Simulation summary

Formula	Symmetry	Theory	Remark	B/G	P-wave velocity VP [km/s]	vt [km/s]	Debye velocity [km/s]	Debye temperature TD [K]	κph,min [W/m-K]	observed
AlIr5Sc4	P4/mmm	r2SCAN	metallic, and in good metals electrons carry most of the heat	2.26	5.01	2.64	2.96	350	0.91	-
AgPtPdSc	Pmmm	r2SCAN	metallic, and in good metals electrons carry most of the heat	2.40	4.59	2.38	2.66	312	0.81	-
CsCl-type CoSi	Pm-3m	r2SCAN	metallic, and in good metals electrons carry most of the heat	2.34	7.03	3.67	4.11	558	1.7	CoSi (phase not stated): Debye temperature = 625 K (from elastic constants, calculated from measured elastic constants)
TlV3O6(SeO3)2	P63	r2SCAN	-	1.63	3.67	2.13	2.37	292	0.76	-
cubic double perovskite strontium chromium rhenium oxide	-	r²SCAN+U	metallic, and in good metals electrons carry most of the heat	1.89	6.71	3.74	4.17	543	1.5	-
Al4AuNiY2	Amm2	r2SCAN	metallic, and in good metals electrons carry most of the heat	1.60	5.43	3.17	3.52	395	0.93	-
Ga2PdMgSc4	R-3m	r2SCAN	metallic, and in good metals electrons carry most of the heat	1.89	5.41	3.01	3.35	372	0.88	-
Ta4NbRu3	P4/mmm	r2SCAN	metallic, and in good metals electrons carry most of the heat	2.52	5.18	2.64	2.96	349	0.91	-
Ba5Sb3O	I4/mcm	r²SCAN+rVV10	-	1.43	3.33	2.00	2.21	198	0.37	-
GdSr2O4	Pbam	r2SCAN	-	2.24	5.17	2.74	3.06	361	0.93	-
Zn3Hf2Mg	P4/mmm	r2SCAN	metallic, and in good metals electrons carry most of the heat	2.15	4.04	2.16	2.42	277	0.69	-
La2N2Te	C2/c	r2SCAN	-	1.68	4.45	2.57	2.85	302	0.68	-
MgZn2IrO6	R3	r2SCAN	-	2.38	6.13	3.18	3.56	484	1.5	-
HgAsP	P-1	r²SCAN+rVV10	metallic, and in good metals electrons carry most of the heat	2.69	2.51	1.25	1.41	148	0.35	-
MnPSe4	C2/m	r²SCAN+rVV10	metallic, and in good metals electrons carry most of the heat	1.71	3.64	2.08	2.31	249	0.57	-
antifluorite magnesium germanide	-	r2SCAN	-	1.12	6.25	3.99	4.38	469	1.0	Debye temperature = 363 K (300 K)